DFT results

hafnium silicate (I4$_{1}$/amd) was studied in MACE-MPA-0 (machine-learned potential), where its formation energy from the elements equals -3.37 eV per atom. Measurements on it find a formation enthalpy of -2050.6 kJ/mol, or -3.5422 eV/atom (hafnon (zircon structure), 298 K, drop solution calorimetry).
BaPtGe3 (I4mm) was studied in optPBE-vdW, where its formation energy from the elements equals -0.65 eV per atom.
Within DFT-LDA, Bi$_{2}$Al$_{2}$In$_{3}$ (C2/m) is found to have a formation energy from the elements of 0.08 eV per atom.
Within HSE06 hybrid DFT, Ga$_{2}$NP (Pmc2$_{1}$) (remark: doubtful: it includes the strain energy of another functional's geometry) is found to have a formation energy from the elements of -0.37 eV per atom.
MgV2Rh3 (P4/mmm) was studied in optB88-vdW, where its formation energy from the elements equals -0.42 eV per atom.
cesium dititanate (C2/m) was studied in r2SCAN+D3(BJ), where its formation energy from the elements equals -2.93 eV per atom.
Within BEEF-vdW, ZrHf$_{3}$O (Pm-3m) is found to have a formation energy from the elements of -1.04 eV per atom.
AgCu2Al4 (Cmmm) was studied in PET-OMat-S (machine-learned potential), where its formation energy from the elements equals -0.07 eV per atom.
ZrHf$_{2}$Se$_{2}$Te$_{4}$ (P3m1) was studied in rVV10, where its formation energy from the elements equals -0.95 eV per atom.
Within DFT-LDA, AlZnV$_{4}$N$_{2}$ (P-6m2) is found to have a formation energy from the elements of -1.07 eV per atom.
BaSr2O3 (Immm) was studied in r2SCAN+rVV10, where its formation energy from the elements equals -2.95 eV per atom.
Within r2SCAN meta-GGA, Ga$_{2}$AlIn$_{5}$N$_{8}$ (Cm) is found to have a formation energy from the elements of -0.36 eV per atom.
In3Ga3AlSb7 (R3m) was studied in SevenNet-l3i5 (machine-learned potential), where its formation energy from the elements equals -0.12 eV per atom.
TiCu3 (Fm-3m) was studied in HSE06 hybrid DFT, where its formation energy from the elements equals 0.01 eV per atom.
Within PET-OMat-S (machine-learned potential), AlGa$_{3}$N$_{3}$As (R3m) is found to have a formation energy from the elements of -0.36 eV per atom.
Within HSE06 hybrid DFT, NiRuSi$_{2}$ (Cm) (remark: doubtful: it includes the strain energy of another functional's geometry) is found to have a formation energy from the elements of -0.63 eV per atom.
CuAu2AsTe4 (I-42m) was studied in MACE-MPA-0 (machine-learned potential), where its formation energy from the elements equals -0.03 eV per atom.
Within HSE06 hybrid DFT, TiWN (P2/m) (remark: doubtful: it includes the strain energy of another functional's geometry) is found to have a formation energy from the elements of -0.71 eV per atom.
Within HSE06 hybrid DFT, Ru4Zn3NiP4 (P-43m) is found to have a formation energy from the elements of -0.24 eV per atom.
In$_{4}$GaAsN$_{4}$ (Cm) was studied in DFT (PBEsol), where its formation energy from the elements equals -0.01 eV per atom.
Within PET-OMat-S (machine-learned potential), WNb$_{2}$TiP$_{4}$ (Pmm2) is found to have a formation energy from the elements of -0.87 eV per atom.
Within RPA@PBEsol, Sc$_{2}$CuO (R3m) (remark: doubtful: it includes the strain energy of another functional's geometry) is found to have a formation energy from the elements of -1.47 eV per atom.
Cu$_{2}$Au$_{3}$ (Immm) was studied in rev-vdW-DF2 (remark: doubtful: it includes the strain energy of another functional's geometry), where its formation energy from the elements equals -0.04 eV per atom.
AlGa$_{2}$N$_{2}$P (Imm2) was studied in DFT (PBEsol), where its formation energy from the elements equals -0.56 eV per atom.